Computed values

formula	space group	case	method	remark	result
amorphous mixed oxide of indium, gallium and zinc in the atomic proportions 2:1:3	-	O atom (bonded to 2 In, 1 Ga and 1 Zn; 3.01 Å from the defect) at an O vacancy (charge +2; the missing O was bonded to 2 In and 2 Zn; nearest metals Zn at 2.1 Å, In at 2.3 Å, In at 2.3 Å, Zn at 2.4 Å and Zn at 3.5 Å)	DFT-r2SCAN	not checked against measurements; a learned potential made the glass; without the cell's charged background, about 0.2 eV higher per unit of positive charge; with the core hole its sign may differ	O 1s binding energy shift without final-state effects, relative to the O average in the defect-free film 0.27 eV; ΔEB(O 1s, initial state) with respect to the same site in the defect-free cell 0.57 eV
alpha-quartz SiO2	P3221, no. 154	substitutional gallium on the silicon site complexed with a potassium interstitial, charge +1, spin 1/2, about C1 symmetry, nucleus: Ga with 4 O at 1.75 to 1.93 Å, part of the defect, 1.93 Å from the atom with the most spin	r2SCAN on HSE06 geometries	HSE06, which gave the structure, may spread the hole too far	e²qQ/h for ⁶⁹Ga 49.1 MHz; N↑ − N↓ in the atom's Voronoi cell -0.011 electrons
Mo3Si	Pm-3n, no. 223	Zn solute, rich limits set by the pure elements or spontaneous vacancies, ignoring other compounds	optB86b-vdW on r2SCAN geometries	not checked against measurements	equilibrium interstitial diffusion activation energy Q in the Mo-rich limit, measured from its lowest-energy site 7.01 eV; equilibrium interstitial diffusion activation energy Q in the Si-rich limit, measured from its lowest-energy site 5.79 eV
regular near-interface Si-O bond for (100)-oriented orthorhombic HfO2 on amorphous SiO2	-	0.6 Å into the amorphous SiO2 from interface 1, total charge 0, reaction: among the atoms of Si-O + H2O, a step that breaks Hf-O, Hf-O and O-H and forms Hf-O and O-H	DFT-r2SCAN	one path at one site in one model; not checked against measurements	relative energy of the initial state (zero: separated neutral site and H2O gas molecule) -1.08 eV; energy of the final state with respect to the neutral site plus free H2O 0.43 eV
a-GaZnO (Ga:Zn = 1:5)	-	O atom (bonded to 4 Zn at 1.94 to 2.06 Å), defect-free, quenched sample 6	DFT-r2SCAN	such values missed their lab check; a learned potential made the glass	electric quadrupole coupling constant C_Q of the O-17 nucleus 2.53 MHz; η (EFG) 0.76
Mo((CH3)3CN)(N(CH3)2) adsorbed on Mo/Si-terminated tetragonal MoSi2(110)	-	-	r2SCAN+rVV10//rev-vdW-DF2	the same calculation in rev-vdW-DF2 missed its lab check	reaction energy to form it from solid molybdenum and gaseous CH4, NH3 and H2 3.80 eV
HfZrO4	Pc	F on O's site next to Y on Zr's site, polar orthorhombic phase, Hf and Zr in alternate (001) planes, charge 0, on the O site with 2 Zr at 2.04 to 2.16 Å and 1 Hf at 2.13 Å, atom: Hf with 6 O at 2.03 to 2.25 Å and 1 F at 2.17 Å, 2.2 Å from the defect	r2SCAN ΔSCF	such values missed their lab check, which had only other elements; the frozen core may make Hf's shifts 10 to 20% too large	Hf 4f XPS chemical shift relative to the defect-free host 0.18 eV; initial-state Hf 4f binding-energy shift with respect to the pristine crystal 0.15 eV; screening contribution to the Hf 4f binding-energy shift with respect to the pristine crystal 0.03 eV
bare Al(111) surface	-	N atom (bonded to O, and to 3 Al of the surface) of intact adsorbed NO, coverage 0.91 per nm²	r2SCAN ΔSCF on r2SCAN+rVV10 geometries	its lab check passed, but had no case like this; at best metastable, as a reacted form is lower	N 1s binding energy (referenced to the Fermi level, calibrated to one measured line) 397.50 eV
amorphous mixed oxide of indium, gallium and zinc in the atomic proportions 3:2:1	-	Zn atom (bonded to 5 O at 1.97 to 2.16 Å), defect-free, quenched sample 4	DFT-r2SCAN	such values missed their lab check; a learned potential made the glass	C_Q(⁶⁷Zn) 8.6 MHz; η (EFG) 0.41
La2O3 (0001) (hexagonal, hydroxylated, 10.0 OH/nm²)	-	reaction O-AlCl2* + H2O → O-AlCl(OH)* + HCl (co-reactant's ligand exchange; following O-H* + AlCl3 → O-AlCl2* + HCl; the grafted Al is bonded to one O and one OH of the surface), 1.20 nm² cell	ωB97M-V//r2SCAN+rVV10	not checked against measurements	adsorption energy before reaction, E(adsorbed) − E(separated) -0.82 eV
hydroxylated α-Al2O3(0001), with 15.3 bridging OH per nm²	-	band of the symmetric Si-C stretch of CH3 bonded to Si (one mode per cell) at the reacting site before the step O-SiMe3* + AlMe3 → O-AlMe2* + SiMe4 (earlier: SiMe3(NMe2) binds at O-H and loses NMe2 as HNMe2), 1.4 nm² cell	rev-vdW-DF2	not checked against measurements	IR band intensity per simulation cell (electric field along the surface normal) 15 km/mol
AlN	-	substitutional cadmium on the aluminum site, charge +1, spin 1, about C1 symmetry, nucleus: Cd with 4 N at 2.08 to 2.23 Å, part of the defect, 2.2 Å from the atom with the most spin	PBEsol on HSE06 geometries	the isotropic part lacks core polarization	¹¹¹Cd isotropic hyperfine coupling constant 179 MHz; axial hyperfine parameter b of ¹¹¹Cd (defined by A∥ = a + 2b) 18.1 MHz
bare Mo(110)	-	band of the bend of SiH bonded to four Mo (the lower in wavenumber of 2 such; one mode per cell) at the reacting site after the step SiH2Cl* → SiH2* + Cl* (earlier: SiH2Cl2 dissociates at its bond to Cl), 1.1 nm² cell	DFT-PBEsol	not checked against measurements; the product may have lower forms	IR band intensity per simulation cell (electric field along the surface normal) 0.0 km/mol
wurtzite GaN with Be on 12.5% of the cation sites and Ge on 12.5% of the cation sites	-	stress-free, one quasi-random Ga36Be6Ge6N48 cell, lowest unconstrained path found for polarization reversal in 48 formula units	DFT (LDA)	not checked against measurements	ferroelectric switching barrier 102.4 meV per formula unit
amorphous In-Zn oxide (In:Zn = 2:1)	-	O atom (bonded to 4 In at 2.04 to 2.31 Å), defect-free, quenched sample 5	HSE06 on r2SCAN geometries	such values missed their lab check; a learned potential made the glass	electric quadrupole coupling constant C_Q of the O-17 nucleus -2.19 MHz
rhombohedral YOF	-	substitutional gold on the yttrium site	DFT-r2SCAN	the spin is unsure	number of unpaired electrons per defect of charge 0 0.0; number of unpaired electrons per defect of charge -1 1; number of unpaired electrons per defect of charge -2 0.0; number of unpaired electrons per defect of charge -4 0.0; m_loc(Au), q = -1, PAW-sphere projection 0.48 μ_B